Computed values

According to DFT (PBE), a nanosheet of SnSb2Te4 has a conduction band minimum below the vacuum level of 3.60 eV.

According to rVV10, a sheet of Bi2Al2As3I3 (remark: doubtful) has a conduction band minimum below the vacuum level of 4.35 eV.

At the r2SCAN meta-GGA level, a nanosheet of ZrPtSe2Te2 (biaxial in-plane strain ε = +3%) (remark: doubtful) shows a conduction band minimum below the vacuum level of 4.64 eV.

According to SCAN, a sheet of Sb2SeTe2 (remark: doubtful) has a conduction band minimum below the vacuum level of 4.80 eV.

At the HSE06 hybrid DFT level, a nanosheet of TlGaSSe (remark: doubtful) shows a conduction band minimum below the vacuum level of 4.59 eV.

At the DFT (PBE) level, a nanosheet of MoSeTe (remark: doubtful) shows a conduction band minimum below the vacuum level of 3.52 eV.

At the DFT (PBEsol) level, a nanosheet of GeBiSbTe4 (remark: doubtful) shows a conduction band minimum below the vacuum level of 4.23 eV.

According to HSE06 hybrid DFT, a nanosheet of MnBi2Te4 (biaxial in-plane strain ε = -0.8%) has a conduction band minimum below the vacuum level of 3.73 eV.

According to r2SCAN meta-GGA, a nanosheet of NiPtO4 (biaxial in-plane strain ε = +2%) has a conduction band minimum below the vacuum level of 6.94 eV.

At the DFT (PBE) level, a sheet of WS2 (+1.6% biaxial strain in its plane) shows a conduction band minimum below the vacuum level of 4.19 eV.

At the PBE0@PBE level, a nanosheet of tin disulfide (SnS2) shows a conduction band minimum below the vacuum level of 4.48 eV.

According to DFT (PBEsol), a sheet of ZrMo2O8 (+1.6% uniaxial strain in its plane, at right angles to a shortest lattice vector) has a conduction band minimum below the vacuum level of 5.55 eV.

According to r2SCAN meta-GGA, a nanosheet of Cd3ZnI8 has a conduction band minimum below the vacuum level of 3.61 eV.

According to DFT-LDA, a nanosheet of rubidium iodide (RbI) has a conduction band minimum below the vacuum level of 1.32 eV.

According to r2SCAN meta-GGA, a nanosheet of titanium tribromide (TiBr3) (uniaxially strained by -0.75% along a shortest lattice vector) has a conduction band minimum below the vacuum level of 5.01 eV.

At the HSEsol level, a nanosheet of antimony telluride (Sb2Te3) shows a conduction band minimum below the vacuum level of 4.46 eV.

According to r²SCAN+SOC, a sheet of WMoS3Te (remark: doubtful) has a conduction band minimum below the vacuum level of 4.51 eV.

According to r2SCAN meta-GGA, a nanosheet of tungsten ditelluride (WTe2) (εyy = +1.6%, other strain components zero, y in-plane and ⊥ shortest lattice vector) has a conduction band minimum below the vacuum level of 3.59 eV.

At the DFT (PBEsol) level, a sheet of Sn2BiNbO6 (+3.2% biaxial strain in its plane) shows a conduction band minimum below the vacuum level of 3.00 eV.

According to DFT (PBE), a nanosheet of molybdenum trioxide (MoO3) (biaxial in-plane strain ε = +1.5%) has a conduction band minimum below the vacuum level of 6.66 eV.

At the WC level, a sheet of HfSSe (+1% biaxial strain in its plane) (remark: doubtful) shows a conduction band minimum below the vacuum level of 4.89 eV.

According to DFT (PBEsol), a nanosheet of GeBi2Te4 (biaxial in-plane strain ε = +1%) (remark: doubtful) has a conduction band minimum below the vacuum level of 4.39 eV.

At the HSE06@PBE level, a nanosheet of AlGa5Se6 (biaxial in-plane strain ε = +1.5%) (remark: doubtful) shows a conduction band minimum below the vacuum level of 3.81 eV.

At the DFT (PBE) level, a nanosheet of WMoS4 shows a conduction band minimum below the vacuum level of 5.60 eV.

At the r2SCAN meta-GGA level, a nanosheet of InGaSSe (remark: doubtful) shows a conduction band minimum below the vacuum level of 3.70 eV.

According to DFT-LDA, a nanosheet of PtSSe (biaxial in-plane strain ε = +1.5%) has a conduction band minimum below the vacuum level of 4.74 eV.

According to PBE+U, a nanosheet of CdMnCl4 has a conduction band minimum below the vacuum level of 3.61 eV.

According to HSE06 hybrid DFT, a nanosheet of indium monosulfide (InS) has a conduction band minimum below the vacuum level of 4.28 eV.

At the revTPSS level, a sheet of Ge2SSe (-2.4% biaxial strain in its plane) shows a conduction band minimum below the vacuum level of 3.41 eV.

At the HSEsol level, a nanosheet of Cr2IBr5 (biaxial in-plane strain ε = +2%) (remark: doubtful) shows a conduction band minimum below the vacuum level of 4.59 eV.

At the PBEsol+SOC level, a sheet of H2CdO2 (-1% biaxial strain in its plane) shows a conduction band minimum below the vacuum level of 2.06 eV.

At the DFT (PBEsol) level, a nanosheet of WSSe (biaxial in-plane strain ε = +3%) (remark: doubtful) shows a conduction band minimum below the vacuum level of 3.80 eV.